Simulation summary

## gas-phase reaction PH2(NiPr2) → PH2(NHiPr) + propene
transition-state theory on CCSD(T)//PBE0-D3(BJ) results
remark: not checked against measurements
log10 of the high-pressure-limit unimolecular rate constant k∞ in s⁻¹ at 200 °C: -17.8
log10 of the high-pressure-limit unimolecular rate constant k∞ in s⁻¹ at 300 °C: -12.3
log10 of the high-pressure-limit unimolecular rate constant k∞ in s⁻¹ at 400 °C: -8.4

## gas-phase reaction ZnMe(NHiPr) → ZnMe(NH2) + propene
transition-state theory on CCSD(T)//PBE0-D3(BJ) results
remark: not checked against measurements
log10 of the high-pressure-limit unimolecular rate constant k∞ in s⁻¹ at 200 °C: -16.9
log10 of the high-pressure-limit unimolecular rate constant k∞ in s⁻¹ at 300 °C: -11.7
log10 of the high-pressure-limit unimolecular rate constant k∞ in s⁻¹ at 400 °C: -8.0

## the gas-phase reaction SnCl3(OEt) → SnHCl3 + MeCHO
transition-state theory on CCSD(T)//PBE0-D3(BJ) results
remark: not checked against measurements
log10 of the high-pressure-limit unimolecular rate constant k∞ in s⁻¹ at 200 °C: -10.5
log10 of the high-pressure-limit unimolecular rate constant k∞ in s⁻¹ at 300 °C: -6.3
log10 of the high-pressure-limit unimolecular rate constant k∞ in s⁻¹ at 400 °C: -3.3

## gas-phase reaction PH2(OEt) → PH3 + MeCHO
transition-state theory on r²SCAN-D4//PBE0-D3(BJ) results
remark: not checked against measurements
log10 of the high-pressure-limit unimolecular rate constant k∞ in s⁻¹ at 200 °C: -20.6
log10 of the high-pressure-limit unimolecular rate constant k∞ in s⁻¹ at 300 °C: -14.6
log10 of the high-pressure-limit unimolecular rate constant k∞ in s⁻¹ at 400 °C: -10.4

## gas-phase reaction AsH2(OSiMe3) → AsH + SiMe3(OH)
transition-state theory on PBE0-D3(BJ) results
remark: not checked against measurements; the products need a change of spin
log10 of the high-pressure-limit unimolecular rate constant k∞ in s⁻¹ at 200 °C: -10.2
log10 of the high-pressure-limit unimolecular rate constant k∞ in s⁻¹ at 300 °C: -6.0
log10 of the high-pressure-limit unimolecular rate constant k∞ in s⁻¹ at 400 °C: -3.1

## gas-phase reaction BMe2(OtBu) → BMe2(OH) + Me2C=CH2
transition-state theory on PBE0-D3(BJ) results
remark: not checked against measurements
log10 of the high-pressure-limit unimolecular rate constant k∞ in s⁻¹ at 200 °C: -10.2
log10 of the high-pressure-limit unimolecular rate constant k∞ in s⁻¹ at 300 °C: -5.9
log10 of the high-pressure-limit unimolecular rate constant k∞ in s⁻¹ at 400 °C: -2.9

## gas-phase reaction Lu(OtBu)3 → Lu(OH)(OtBu)2 + Me2C=CH2
transition-state theory on r²SCAN-D4//PBE0-D3(BJ) results
remark: not checked against measurements
log10 of the high-pressure-limit unimolecular rate constant k∞ in s⁻¹ at 200 °C: -15.0
log10 of the high-pressure-limit unimolecular rate constant k∞ in s⁻¹ at 300 °C: -10.1
log10 of the high-pressure-limit unimolecular rate constant k∞ in s⁻¹ at 400 °C: -6.6

## the gas-phase reaction Bi(NHMe)3 → BiH(NHMe)2 + HN=CH2
transition-state theory on ωB97M-V//PBE0-D3(BJ) results
remark: not checked against measurements
log10 of the high-pressure-limit unimolecular rate constant k∞ in s⁻¹ at 200 °C: -7.6
log10 of the high-pressure-limit unimolecular rate constant k∞ in s⁻¹ at 300 °C: -4.0
log10 of the high-pressure-limit unimolecular rate constant k∞ in s⁻¹ at 400 °C: -1.4

## the gas-phase reaction Ge(NEtMe)4 → Ge(NHMe)(NEtMe)3 + C2H4
transition-state theory on ωB97M(2)//PBE0-D3(BJ) results
remark: not checked against measurements
log10 of the high-pressure-limit unimolecular rate constant k∞ in s⁻¹ at 200 °C: -16.8
log10 of the high-pressure-limit unimolecular rate constant k∞ in s⁻¹ at 300 °C: -11.5
log10 of the high-pressure-limit unimolecular rate constant k∞ in s⁻¹ at 400 °C: -7.7

## the gas-phase reaction SiH3(NHiPr) → SiH3(NH2) + propene
transition-state theory on CCSD(T)//PBE0-D3(BJ) results
remark: not checked against measurements
log10 of the high-pressure-limit unimolecular rate constant k∞ in s⁻¹ at 200 °C: -20.1
log10 of the high-pressure-limit unimolecular rate constant k∞ in s⁻¹ at 300 °C: -14.2
log10 of the high-pressure-limit unimolecular rate constant k∞ in s⁻¹ at 400 °C: -10.1

## gas-phase reaction In(NHMe)3 → InH(NHMe)2 + HN=CH2
transition-state theory on ωB97M(2)//PBE0-D3(BJ) results
remark: not checked against measurements
log10 of the high-pressure-limit unimolecular rate constant k∞ in s⁻¹ at 200 °C: -6.1
log10 of the high-pressure-limit unimolecular rate constant k∞ in s⁻¹ at 300 °C: -2.7
log10 of the high-pressure-limit unimolecular rate constant k∞ in s⁻¹ at 400 °C: -0.3

## gas-phase reaction ZnH(NiPr2) → Zn + HNiPr2
transition-state theory on CCSD(T)//PBE0-D3(BJ) results
remark: not checked against measurements
log10 of the high-pressure-limit unimolecular rate constant k∞ in s⁻¹ at 200 °C: -14.1
log10 of the high-pressure-limit unimolecular rate constant k∞ in s⁻¹ at 300 °C: -9.3
log10 of the high-pressure-limit unimolecular rate constant k∞ in s⁻¹ at 400 °C: -5.9

## gas-phase reaction Zn(nPr)Cl → ZnHCl + propene
transition-state theory on CCSD(T)//PBE0-D3(BJ) results
remark: not checked against measurements
log10 of the high-pressure-limit unimolecular rate constant k∞ in s⁻¹ at 200 °C: -10.0
log10 of the high-pressure-limit unimolecular rate constant k∞ in s⁻¹ at 300 °C: -5.9
log10 of the high-pressure-limit unimolecular rate constant k∞ in s⁻¹ at 400 °C: -3.0

## the gas-phase reaction P(OiPr)3 → PH(OiPr)2 + Me2CO
transition-state theory on ωB97M-V//PBE0-D3(BJ) results
remark: not checked against measurements
log10 of the high-pressure-limit unimolecular rate constant k∞ in s⁻¹ at 200 °C: -15.5
log10 of the high-pressure-limit unimolecular rate constant k∞ in s⁻¹ at 300 °C: -10.4
log10 of the high-pressure-limit unimolecular rate constant k∞ in s⁻¹ at 400 °C: -6.9

## gas-phase reaction GeMe3(OtBu) → GeMe3(OH) + Me2C=CH2
transition-state theory on PBE0-D3(BJ) results
remark: not checked against measurements
log10 of the high-pressure-limit unimolecular rate constant k∞ in s⁻¹ at 200 °C: -12.4
log10 of the high-pressure-limit unimolecular rate constant k∞ in s⁻¹ at 300 °C: -7.8
log10 of the high-pressure-limit unimolecular rate constant k∞ in s⁻¹ at 400 °C: -4.6

## gas-phase reaction Zr(MeCp)(OiPr)3 → Zr(MeCp)H(OiPr)2 + Me2CO
transition-state theory on ωB97M(2)//ωB97M-V results
remark: not checked against measurements; the saddle lies below the separated products
log10 of the high-pressure-limit unimolecular rate constant k∞ in s⁻¹ at 200 °C: -9.3
log10 of the high-pressure-limit unimolecular rate constant k∞ in s⁻¹ at 300 °C: -5.5
log10 of the high-pressure-limit unimolecular rate constant k∞ in s⁻¹ at 400 °C: -2.8